First-principles data

crystal	symmetry	method	remark	ΔH$_f$ [eV per atom]	expt.
cubic HgTe	F$\bar{4}$3m	DFT (r2SCAN)	-	-0.19	formation enthalpy = -7.6 kcal/mol (298 K)
Ir$_3$NiSi$_8$	R$\bar{3}$m	LAK	doubtful: it includes the strain energy of another functional's geometry	-0.41	-
Ba$_2$LaTaO$_6$	P4/mmm	DFT-PBE	-	-2.87	-
NiCuIn$_2$	P2/m	DFT (LDA)	-	-0.11	-
KNaMnF$_6$	P321	PBE+U	-	-2.88	-
GeSb$_2$Te$_4$	I$\bar{4}$m2	DFT-PBE	-	-0.01	GeSb2Te4 (phase not stated): formation enthalpy = -92 kJ/mol, or -0.136 eV/atom
Er$_3$FeSi$_3$	C2/m	DFT-PBE	-	-0.75	-
ordered Cd$_{0.25}$Hg$_{0.75}$S$_{0.625}$Se$_{0.375}$	P3m1	DFT-PBEsol	-	-0.27	-